Simulation summary

At the r2SCAN (on a learned potential's structures, which DFT didn't relax again where its forces were small, with any size correction from that potential's own relaxations) level, LiOH in P4/nmm (ion: Li, by: vacancy, directions: 1) shows a Li vacancy migration barrier of 0.41 eV.

According to r2SCAN+U (on a learned potential's structures, which DFT didn't relax again where its forces were small, with any size correction from that potential's own relaxations), orthorhombic Cr1 Ge1 Li1 O4 in Pmc21, No. 26 (ion: Li, by: vacancy, directions: 1) has a Li vacancy migration barrier of 0.19 eV.